Computed values

With rev-vdW-DF2, we obtain for WTiS2Se2 (P3m1) (P = 3 GPa) a ΔV/V_0 of -5.750 %.

Calculations on SnGeSb4Te8 (R-3m) (P = 3 GPa) with rev-vdW-DF2 yield a ΔV/V_0 of -6.343 %.